Crystal & Space group & Case & Theory & Remark & Work function Φ [eV] \\
\hline
Rh2Pt intermetallic & I4/mmm & (001) face, 11.5 Å film & r2SCAN+SOC & - & 5.16 \\
MoRu2Co intermetallic & P-6m2 & (11-20) face, 8.1 Å film & DFT-PBEsol & - & 4.30 \\
PdIn intermetallic & - & (001)-oriented film, about 10 Å thick, with Sn for the outermost In & hybrid DFT (HSE06) & - & 4.30 \\
CoNi3 intermetallic & R-3m & (10-10) face, 5.6 Å film & DFT-PBEsol & - & 4.87 \\
AgCu9 intermetallic & C2/m & (100) face, 16.2 Å film & vdW-DF3-opt2 & - & 4.58 \\
TaW2Mo intermetallic & Fm-3m & (110) face, 4.5 Å film & SOGGA & - & 4.56 \\
PuRu intermetallic & Pm-3m & (110) face, 14.1 Å film & DFT (r2SCAN) & doubtful & 3.13 \\
CrB-type YGe (100) surface & Cmcm & 6.4 Å film & hybrid DFT (HSE06) & - & 3.91 \\